We ran DFT (LDA) on rs-ZnS with 50 cation% Cd (σ = 0, single SQS configuration, Zn24Cd24S48) (remark: not checked against measurements) and found that its cell length a is 5.252 Å.